Simulation summary

CuPdAg4 (C2/m, no. 12)
functional: HSE06
B_0: 103 GPa

WInO4 (C2/m, no. 12)
functional: PET-OMat-S (machine-learned potential)
remark: doubtful: it relaxed to a cell whose proportions differ from the given one's by over 8%
B_0: 182 GPa

ordered Ba0.5Ca0.5N2 (C2, no. 5)
functional: PBEsol
B_0: 61 GPa

MgZn2SeTe2 (P3m1, no. 156)
functional: PET-OMAD-S (machine-learned potential)
B_0: 46 GPa

LiCu3TiSe4 (P-43m, no. 215)
functional: PET-MAD-S 1.6 (machine-learned potential)
B_0: 47 GPa

Zn5S2Te3 (Imm2)
functional: Stillinger-Weber (force field)
B_0: 82 GPa

AlMo5 (Cmmm, no. 65)
functional: SevenNet-l3i5 (machine-learned potential)
B_0: 241 GPa

W3Rh2Pt (P4/mmm, no. 123)
functional: SevenNet-0 (machine-learned potential)
B_0: 366 GPa

Ta4Ni5Ir3 (C2/m, no. 12)
functional: MACE-MPA-0 (machine-learned potential)
B_0: 254 GPa

HgPb3Se3Te (R3m)
functional: GFN1-xTB (tight binding)
B_0: 33 GPa

Ta2Ru2RhCo3 (C2/m, no. 12)
functional: PET-OMat-S (machine-learned potential)
B_0: 233 GPa

MgZn5O6 (P31m, no. 157)
functional: rigid-ion Morse (force field)
B_0: 145 GPa

Ru2CuAl (P4mm, no. 99)
functional: PET-MAD-S 1.6 (machine-learned potential)
B_0: 196 GPa

KCuTe (Cmcm)
functional: SevenNet-l3i5 (machine-learned potential)
remark: doubtful: it relaxed to a cell whose proportions differ from the given one's by over 8%
B_0: 13 GPa

ordered Mg0.5Zn0.5Se (Pmma, no. 51)
functional: PBEsol
B_0: 54 GPa

AgErTe2 (R-3m, no. 166)
functional: MACE-MPA-0 (machine-learned potential)
B_0: 44 GPa

Zr2ZnSi2 (C2/c, no. 15)
functional: PBEsol
B_0: 143 GPa

Ti2TaIn (P4/mmm, no. 123)
functional: PBEsol
B_0: 127 GPa

HgCd2STe2 (Cm)
functional: r2SCAN
B_0: 46 GPa

CdSiPBi (I2_12_12_1, no. 24)
functional: PBEsol
B_0: 55 GPa

Na2HgSnSe4 (I-4, no. 82)
functional: r2SCAN
B_0: 26 GPa

YCu3Al2 (Cmmm, no. 65)
functional: PBEsol
B_0: 115 GPa

RhScBr6 (C2, no. 5)
functional: rVV10
B_0: 20 GPa

TaPt6Al (P4/mmm)
functional: EAM (force field)
B_0: 221 GPa

Cu2MgGeTe4 (I-4)
functional: PET-MAD-S 1.6 (machine-learned potential)
B_0: 48 GPa

TiSnS2Se2 (Pm, no. 6)
functional: rVV10
B_0: 31 GPa

TlLiCu2Br4 (I222)
functional: HSEsol
B_0: 15 GPa

Sc3CoAl3Sn2 (P-62m, no. 189)
functional: PBEsol
B_0: 92 GPa

GaAl2P3 (Immm, no. 71)
functional: PBEsol
B_0: 104 GPa

LiSrCuCl6 (P312, no. 149)
functional: SevenNet-0 (machine-learned potential)
B_0: 30 GPa

LiHfRhSn (F-43m, no. 216)
functional: PBEsol
B_0: 142 GPa

LiFeZr2O6 (R3)
functional: PBEsol
B_0: 134 GPa